MgO (space group Fm-3m), B on Mg's site next to Ti on Mg's site, charge +1, spin 1, about C1 symmetry, nucleus: Ti with 6 O at 2.08 to 2.25 Å, part of the defect and with the most spin by r2SCAN on HSE06 geometries (remark: transition-metal guests' couplings missed their lab check; the orbital term is left out, and may be large; in a test radical the isotropic part was over 25% off the all-electron value) => axial component of the ⁴⁷Ti hyperfine tensor, (A∥ − a_iso)/2 -7.11 MHz
wurtzite AlN (space group P63mc), C on N's site next to Ti on Al's site, charge -1, spin 1/2, about Cs symmetry, nucleus: Ti with 1 C at 1.93 Å and 3 N at 2.02 to 2.10 Å, part of the defect and with the most spin by PBEsol on HSE06 geometries (remark: transition-metal guests' couplings missed their lab check; the orbital term is left out, and may be large) => axial component of the ⁴⁷Ti hyperfine tensor, (A∥ − a_iso)/2 12.7 MHz
Hf1 O4 Zr1 (space group Pc), Sc–Ti defect pair (Sc_{Hf}–Ti_{Hf}), polar orthorhombic phase, Hf and Zr in alternate (001) planes, charge 0, spin 1/2, about C1 symmetry, nucleus: Ti with 7 O at 1.86 to 2.34 Å, part of the defect, 2.16 Å from the atom with the most spin by DD-PBE0 on HSE06 geometries (remark: transition-metal guests' couplings missed their lab check; a lower, rearranged state exists; the orbital term is left out, and may be large) => axial component of the ⁴⁷Ti hyperfine tensor, (A∥ − a_iso)/2 -0.23 MHz
monoclinic ZrO2 (space group P21/c), Ti on Zr's site next to a vacancy of O, charge -1, spin 1/2, on the O site with 3 Zr at a mean 2.09 Å, about C1 symmetry, nucleus: Ti with 6 O at 2.04 to 2.40 Å, part of the defect and with the most spin by PBEsol on HSE06 geometries (remark: transition-metal guests' couplings missed their lab check; the orbital term is left out, and may be large) => axial component of the ⁴⁷Ti hyperfine tensor, (A∥ − a_iso)/2 11.8 MHz
4H-SiC (space group P63mc), Cl on C's site next to Ti on Si's site, 4H polytype, charge +1, spin 1, on the quasi-cubic site of C and the quasi-cubic site of Si, about Cs symmetry, nucleus: Ti with 4 C at 1.96 to 2.38 Å, 1 Cl at 2.41 Å and 1 Si at 2.63 Å, part of the defect and with the most spin by r2SCAN on HSE06 geometries (remark: transition-metal guests' couplings missed their lab check; the ground state is unsure; the orbital term is left out, and may be large; in a test radical the isotropic part was over 25% off the all-electron value) => axial component of the ⁴⁷Ti hyperfine tensor, (A∥ − a_iso)/2 5.20 MHz
monoclinic HfO2, C–Ti defect pair (C_{O}–Ti_{Hf}), charge -1, spin 1/2, on the O site with 4 Hf at a mean 2.20 Å, about C1 symmetry, nucleus: Ti with 6 O at 1.93 to 2.36 Å and 1 C at 1.98 Å, part of the defect, 1.98 Å from the atom with the most spin by DD-PBE0 on HSE06 geometries (remark: transition-metal guests' couplings missed their lab check; this charge is never the stable one; the orbital term is left out, and may be large) => axial component of the ⁴⁷Ti hyperfine tensor, (A∥ − a_iso)/2 -0.65 MHz
antiferrodistortive SrTiO3, W substitutional on Ti, charge +1, spin 1/2, about C1 symmetry, nucleus: Ti with 6 O at 1.89 to 2.00 Å, 3.92 Å from the atom with the most spin by DFT-HSE06 (remark: hardly checked against measurements for such a metal; some of the distortion may be the host's own; the orbital term is left out, and may be large) => axial component of the ⁴⁷Ti hyperfine tensor, (A∥ − a_iso)/2 1.25 MHz
beta-Si3N4, P–Ti defect pair (P_{Si}–Ti_{Si}), charge 0, spin 1/2, about C1 symmetry, nucleus: Ti with 4 N at 1.91 to 1.98 Å, part of the defect and with the most spin by PBEsol on HSE06 geometries (remark: transition-metal guests' couplings missed their lab check; the orbital term is left out, and may be large) => axial component of the ⁴⁷Ti hyperfine tensor, (A∥ − a_iso)/2 -12.1 MHz